DFT results

Within GGA-PBEsol, Cd₂SSe (R3m, no. 160) (+3% (0001) biaxial strain, out-of-plane dimension fixed) is found to have an energy relative to the unstrained cell of 17.64 meV/atom and a mean in-plane stress, positive in tension of 3.376 GPa.